Computed values

We ran r2SCAN on an extra Re atom in amorphous Ru46W28N26 (relaxed from the largest voids, mean over sites) (remark: a learned potential made the glass) and found that its Bader charge of Re (at rest) is 0.85 e, its Bader volume of Re (at rest) is 14.5 Å³, its magnetic moment of Re (at rest) is 0 μB and its distance from Re to its nearest atom (at rest) is 2.01 Å.